Calculated properties

titanium diselenide (TiSe₂), (001) film, about 8 Å thick
functional: MGGAC
electron affinity: 5.72 eV

trigonal Sr₅TaSb₃O₁₅ [P3m1]
functional: DFT (PBEsol)
mean electron effective mass: 0.40 electron masses

NbW3Se5Te3 [Cm], neutral Te vacancy (site 3 of 3), 24-atom cell, from the pure elements
functional: hybrid DFT (HSE06)
remark: doubtful: it includes the strain energy of another functional's geometry
formation energy: 2.67 eV

orthorhombic magnesium telluride (MgTe) [Cmc2₁]
functional: PET-OMAD-S (machine-learned potential)
bulk modulus: 36 GPa

tetragonal RbK₂NbO₄ [I4̄2m]
functional: hybrid DFT (HSE06)
calculated band gap: 5.16 eV

HfZr2AuN [P4/mmm]
functional: DFT (PBEsol)
transverse speed of sound in a polycrystal: 2.733 km/s
elastic Debye temperature: 353.5 K

tetragonal Ti₄NO [I4₁md]
functional: SevenNet-0 (machine-learned potential)
formation energy: -1.53 eV per atom

delafossite CuAlO2 [R-3m], Ti substituting for Cu, 1 in 13
functional: sX-LDA
calculated widest gap near the Fermi level: 1.495 eV
calculated gap between filled and empty levels: 1.268 eV
net spin moment of the cell: 3 μB
largest spin moment on one atom: 1.792 μB

diamond cubic tin, substitutional Hf dopant, 1 in 32
functional: OFR2
remark: doubtful: it includes the strain energy of another functional's geometry
substitution energy: 1.96 eV

monoclinic ordered Sr₂SnSb₀.₅P₁.₅ [Cm]
functional: hybrid DFT (HSE06)
formation energy: -0.85 eV per atom

tetragonal BaBi₄O₆Cl₂ [I4/mmm]
functional: PBEsol+D3(BJ)
density of states within about 0.4 eV of the Fermi level: 0.161 states/eV per atom

hexagonal Sr₂CoCuP₂ [P6̄m2]
functional: DFT (PBEsol)
remark: doubtful
largest spin moment on one atom: 0.140 μB